Simulation summary

HSE06 run on AlYO3 (Pnma) finished: absolute Raman efficiency of the dominant line above 50 cm⁻¹ at the HSE06 level = 17.9 10⁻⁹ per cm and steradian, HSE06 differential Raman cross section per unit volume summed over all non-LO lines above 50 cm⁻¹ = 98.5 10⁻⁹ per cm and steradian, strongest-peak-to-total Raman area ratio A_peak/A_total (HSE06) = 18 %, HSE06 maximum zone-center phonon frequency without the non-analytical term correction = 739 cm⁻¹